An ultrathin sheet of ordered Ta$_{0.5}$Nb$_{0.5}$MoSe$_4$ was studied in DFT-LDA, where its density of states within about 0.2 eV of the Fermi energy equals 0.607 states/eV per atom.
Within optB88-vdW, ordered Ge$_{0.5}$Si$_{1.5}$C$_3$ [Cm] (biaxially strained by +2.4% in the (010) plane, cell otherwise fixed) is found to have a density of states within about 0.2 eV of the Fermi energy of 0.128 states/eV per atom.